Computed values

Calculations on ordered Cs0.2Rb0.8Br(100) surface (I4/mmm, #139) (9.8 Å film) with optB88-vdW (remark: doubtful: it includes the strain energy of another functional's geometry) yield a surface energy of 0.29 J/m2.

Calculations on NbMnRuIr(110) surface (F-43m, #216) (4.4 Å film) with TM (remark: doubtful: it includes the strain energy of another functional's geometry) yield a surface energy of 2.67 J/m2.